Computed values

Compound; Symmetry; Case; Theory; Remark; Result; experiment
Ge; Ia-3; -; rVV10; -; electronic DOS in a window of about ±0.4 eV centered on the Fermi energy 0.222 states/eV per atom; -
B19 WIr; Pmma; (001) surface, 19.4 Å film; PBEsol; doubtful: it includes the strain energy of another functional's geometry; specific surface energy 2.84 J m⁻²; -
tetragonal LuOBiS2; No. 129; -; PBE+D4; -; direction-averaged hole mass mh (harmonic mean) 0.173 m0; -
InBi; P4/nmm; (100) surface, 14.9 Å film; PBE; -; "average nearest-neighbour interatomic distance 3.125 Å; slab thickness between the outermost nuclei 12.28 Å; smallest interatomic separation 3.096 Å"; -
monoclinic PdTaNbS6; No. 8; -; PBE+D3(BJ); -; electronic DOS in a window of about ±0.2 eV centered on the Fermi energy 0.161 states/eV per atom; -
orthorhombic WMo2Si6; No. 21; -; RPBE; doubtful: it includes the strain energy of another functional's geometry; formation energy per atom -0.36 eV/atom; -
pyrite-type palladium diselenide; -; (010) surface plane, 9.4 Å thick layer; PET-OMAD-S (machine-learned potential); -; specific surface energy 0.31 J m⁻²; -
BaSrBiCl; P4/mmm; (110) surface, 6.6 Å film; HSE06; -; conduction band minimum below the vacuum level 2.37 eV; -
orthorhombic TiNbGe4; No. 22; neutral O at an interstitial site, calculated in a cell of 36 atoms; r²SCAN; -; electronic DOS in a window of about ±0.4 eV centered on the Fermi energy 0.348 states/eV per atom; -
cinnabar-type mercury selenide; No. 152; neutral Hg vacancy, supercell of 24 atoms, under selenium-rich conditions; PBE; doubtful: it includes the strain energy of another functional's geometry; formation energy E_f 1.33 eV; -
monoclinic PbSi2N4; No. 6; -; GFN1-xTB (tight binding); -; conduction-band effective mass 1.01 m0; -
tetragonal Hf2Pd; No. 139; (100) surface plane, 8.2 Å thick layer; r2SCAN+D3(BJ); -; work function φ 3.66 eV; -
rhombohedral ordered In0.6Ga0.4P0.8As0.2; No. 160; -; PBE; -; lowest zone-center optical phonon frequency (negative if imaginary) 39.54 1/cm; -
ZnI2; P42/nmc; sheet, 3 layers; rVV10; -; cleavage energy 0.28 J m⁻²; -
tetragonal gadolinium vanadate; No. 141; Ge at the vanadium position, 16.7% Ge doping; PBE; -; "total magnetization of the cell 41 μB; largest on-site spin moment 6.780 μB"; -
SC16 GaAs; Pa-3; (110) surface, 12.2 Å film; PBEsol; -; ionisation energy 4.60 eV; GaAs (zinc blende, F-43m): ionisation energy = 5.5 eV (single crystal, (110) face, cleaved in UHV)